Calculated properties

Rh(acac)(cod) adsorbed on Rh(211) precovered with 11.2 H per nm² (1.78 nm² cell, acac: acetylacetonate, cod: 1,5-cyclooctadiene) was studied in rev-vdW-DF2, where its max. C-O bond length (adsorbate) equals 1.34 Å, its max. Rh-C bond length (adsorbate) equals 2.25 Å and its d_C–H of the adsorbed species equals 1.17 Å.